Calculated properties

With GAM, we obtain for a (100) slab of Sc4SiTe3 (I4/mmm) (8.5 Å film) a DOS near EF (about ±0.2 eV) of 0.502 states/eV per atom. Calculations on the (100) surface of Ca4Zn3In (I4/mmm) (10.4 Å film) with HSE06 (remark: doubtful) yield a DOS near EF (about ±0.2 eV) of 0.401 states/eV per atom. Calculations on the (001) surface of Ta6Cr5Mn (Immm) (13.0 Å film) with r2SCAN+rVV10 yield a DOS near EF (about ±0.2 eV) of 1.010 states/eV per atom. Calculations on intermetallic Ir4Zn5 (I4/mmm) with r2SCAN+SOC yield a DOS near EF (about ±0.2 eV) of 0.544 states/eV per atom. With r2SCAN+SOC, we obtain for a (010) slab of intermetallic Nb3MoRu (Cmcm) (16.1 Å film) a DOS near EF (about ±0.2 eV) of 0.816 states/eV per atom. With r²SCAN, we obtain for a (100) slab of Fe5Co4Ge (iron cobalt germanide) (C2/m) (11.5 Å film) a DOS near EF (about ±0.2 eV) of 0.477 states/eV per atom, a degree of spin polarisation around EF of -36.96 % and a maximum atom-resolved spin moment of 3.179 μ_B. With LDA, we obtain for a (110) slab of intermetallic WMoAl2 (P4mm) (11.4 Å film) a DOS near EF (about ±0.2 eV) of 0.450 states/eV per atom. Calculations on Nb5Te4 (niobium telluride) (I4/m) with r²SCAN yield a DOS near EF (about ±0.2 eV) of 0.576 states/eV per atom. With HSE06, we obtain for the (110) surface of RuZn4 (I4/m) (8.8 Å film) a DOS near EF (about ±0.2 eV) of 0.170 states/eV per atom. Calculations on a (100) film of TiIrAl2 (about 8 Å thick, with Pt for the outermost Al) with LDA yield a DOS near EF (about ±0.2 eV) of 0.542 states/eV per atom. With EV93, we obtain for the (010) surface of Sc5BiTe4 (Immm) (5.8 Å film) a DOS near EF (about ±0.2 eV) of 0.778 states/eV per atom. Calculations on LaIrSbO (P4/nmm) with r²SCAN yield a DOS near EF (about ±0.2 eV) of 0.310 states/eV per atom. Calculations on the (10-10) surface of Ba2Pt6GeAs (R-3m) (7.7 Å film) with PBEsol yield a DOS near EF (about ±0.2 eV) of 0.393 states/eV per atom. With r²SCAN, we obtain for a (10-10) slab of intermetallic MgAu2AgAl2 (P-3m1) (15.5 Å film) a DOS near EF (about ±0.2 eV) of 0.323 states/eV per atom. With PBEsol, we obtain for the (001) surface of FeAl (Imma) (4.1 Å film) a DOS near EF (about ±0.2 eV) of 1.106 states/eV per atom, a degree of spin polarisation around EF of -46.32 % and a maximum atom-resolved spin moment of 2.022 μ_B. With PBEsol, we obtain for a (10-11) slab of intermetallic Ag4In (R-3m) (7.7 Å film) a DOS near EF (about ±0.2 eV) of 0.335 states/eV per atom.